- CuAuO2 (R-3m): MACE-MPA-0 (machine-learned potential) lowest zone-centre optic mode frequency (negative when imaginary) -135.4 cm-1
- Ag3AuSe2 (R32), -2% uniaxial strain along [11-20]: DFT-PBEsol lowest zone-centre optic mode frequency (negative when imaginary) 55.34 cm-1
- LuAgOS (Cmme), on the lattice of LuAuOS: DFT-r2SCAN lowest zone-centre optic mode frequency (negative when imaginary) 15.51 cm-1
- Sr2Cd4AlInSi2 (C2, #5), P = 1.5 GPa: DFT-PBEsol lowest zone-centre optic mode frequency (negative when imaginary) 49.93 cm-1
- hexagonal Ni3Sn, -1.2% strain applied along the [1-100] axis: DFT-PBEsol lowest zone-centre optic mode frequency (negative when imaginary) 104.4 cm-1
- rock-salt yttrium mononitride (Fm-3m, #225), +0.5% (001) biaxial strain: DFT-HSE06 lowest zone-centre optic mode frequency (negative when imaginary) 186.9 cm-1
- HfSn2S4Se2 (Cm, #8): rVV10 lowest zone-centre optic mode frequency (negative when imaginary) 41.60 cm-1
- MgCd2ZnS4 (R3m, #160): MACE-MPA-0 (machine-learned potential) lowest zone-centre optic mode frequency (negative when imaginary) 32.96 cm-1
- CaAuF5 (P-1, #2), +1% (001) biaxial strain: DFT-PBEsol lowest zone-centre optic mode frequency (negative when imaginary) 66.26 cm-1, mean high-frequency relative permittivity 2.306, orientationally averaged refractive index in the long-wavelength limit 1.519
- Cd2GeSiP4 (I-4, #82), P = 3 GPa: DFT-r2SCAN lowest zone-centre optic mode frequency (negative when imaginary) 63.73 cm-1
- BaSrNb2O6 (Fm-3m, #225), P = 10 GPa: AM05 lowest zone-centre optic mode frequency (negative when imaginary) 76.83 cm-1
- TaNbMoRh (P4mm): PET-OMat-S (machine-learned potential) lowest zone-centre optic mode frequency (negative when imaginary) 104.3 cm-1
- Y2Ga (I4/mmm): MACE-MPA-0 (machine-learned potential) lowest zone-centre optic mode frequency (negative when imaginary) 88.72 cm-1
- Sr2TeI2 (P-3m1, #164), -1% (0001) biaxial strain: rVV10 lowest zone-centre optic mode frequency (negative when imaginary) 45.27 cm-1
- BaZnPH (P3m1): MACE-MPA-0+D3(BJ) (machine-learned potential) lowest zone-centre optic mode frequency (negative when imaginary) 112.9 cm-1
- Ag2ZnVTe4 (I-4, #82): PET-OMat-S (machine-learned potential) lowest zone-centre optic mode frequency (negative when imaginary) 34.12 cm-1
- NaLiTe (F-43m, #216): PET-MAD-S 1.6 (machine-learned potential) lowest zone-centre optic mode frequency (negative when imaginary) 173.8 cm-1
- WC-type tantalum monocarbide (P-6m2, #187), +3.38% shear deformation between [11-20] and [1-100]: DFT-r2SCAN lowest zone-centre optic mode frequency (negative when imaginary) 485.6 cm-1
- In5N2P3 (R3m): DFT-r2SCAN lowest zone-centre optic mode frequency (negative when imaginary) 37.95 cm-1
- Ti4WMo3C4 (R3m, #160): DFT-PBEsol lowest zone-centre optic mode frequency (negative when imaginary) 136.2 cm-1
- HfTiPd2W2 (Imm2, #44), +1.5% strain applied along the [010] axis: DFT-r2SCAN lowest zone-centre optic mode frequency (negative when imaginary) -36.05 cm-1
- SrMgAsO4F (C2/c, #15): DFT-PBEsol lowest zone-centre optic mode frequency (negative when imaginary) 49.38 cm-1, mean high-frequency relative permittivity 2.984, orientationally averaged refractive index in the long-wavelength limit 1.728
- ZnPt2In (Pmm2, #25): DFT-r2SCAN lowest zone-centre optic mode frequency (negative when imaginary) 44.11 cm-1
- Mg2Y6Ga3Si (I4mm, #107): MACE-MPA-0 (machine-learned potential) lowest zone-centre optic mode frequency (negative when imaginary) 61.36 cm-1
- Ta2PtAl3 (P3m1, #156): DFT-PBEsol lowest zone-centre optic mode frequency (negative when imaginary) -46.23 cm-1
- YAlWO6 (P312, #149): PET-MAD-S 1.6 (machine-learned potential) lowest zone-centre optic mode frequency (negative when imaginary) 119.4 cm-1
- HfVSe2Te2 (P2/m, #10): rVV10 lowest zone-centre optic mode frequency (negative when imaginary) 66.77 cm-1
- LiAg3 (Pm-3m, #221): rVV10 lowest zone-centre optic mode frequency (negative when imaginary) 97.84 cm-1
- ScMn2Si2 (I4/mmm, #139), cell parameters taken from DyMn2Si2: MACE-MPA-0 (machine-learned potential) lowest zone-centre optic mode frequency (negative when imaginary) 154.0 cm-1
- SrBi2O4 (R-3m), +1.5% uniaxial strain along [11-20]: CHGNet 0.3.0+D3(BJ) (machine-learned potential) lowest zone-centre optic mode frequency (negative when imaginary) 39.19 cm-1
- K2Li2SnSe4 (C2/m, #12): DFT-PBEsol lowest zone-centre optic mode frequency (negative when imaginary) 70.00 cm-1
- TlLiCd3O4 (Cm, #8): DFT-HSE06 lowest zone-centre optic mode frequency (negative when imaginary) -33.93 cm-1